Simulation summary

manganese trifluoride in Pm-3m, cubic, ferromagnetic configuration by OFR2 (remark: doubtful: it includes the strain energy of another functional's geometry) -> formation energy from the elements -2.49 eV per atom; vs measured: MnF3 (C2/c): formation enthalpy -256 kcal/mol, or -2.78 eV/atom (298 K, mass spectrometry and calorimetry)